DFT results

r2SCAN predicts that AuPt2Zn (I-4m2) ((001) plane strained biaxially by -2%) has a volume of 15.3 Å³/atom.

PBEsol predicts that KCdGaTe3 (P1) has a volume of 37.4 Å³/atom.

LDA gives NbRuAs (F-43m) a volume of 16.8 Å³/atom.

AM05 predicts that PbVO2H (P4/mmm) (remark: not the ground state; doubtful) has a volume of 11.3 Å³/atom.

PBEsol gives IrAg7 (Fm-3m) a volume of 16.2 Å³/atom.

HSEsol+SOC predicts that ZnCd3STe3 (Cm) has a volume of 29.8 Å³/atom.

r2SCAN gives Hf2CSn (R3m) a volume of 17.3 Å³/atom.

optB86b-vdW predicts that YPd4Ag (F-43m) has a volume of 17.4 Å³/atom.

HSEsol gives In2Al3P2Sb3 (R3m) a volume of 27.1 Å³/atom.

PET-MAD-S 1.6+D3(BJ) (machine-learned potential) predicts that ordered KNa0.5Li0.5S0.5Se0.5 (Pmm2) ((100) plane strained biaxially by +0.5%) has a volume of 24.7 Å³/atom.

r²SCAN+SOC predicts that Cu2GeS3 (Imm2) has a volume of 18.3 Å³/atom.

r²SCAN+D3(BJ) gives CuC2As3 (Cmcm) a volume of 15.6 Å³/atom.

r2SCAN predicts that PtNiGe2Si2 (R-3m) (uniaxial strain ε = +2.4% along [0001]) has a volume of 15.8 Å³/atom.

r2SCAN predicts that Sc2PdAl3 (R-3m) has a volume of 17.5 Å³/atom.

r2SCAN gives Pb3GeSSe3 (Cm) a volume of 27.6 Å³/atom.

PBEsol predicts that Mg2ZnBi2 (P3m1) has a volume of 26.1 Å³/atom.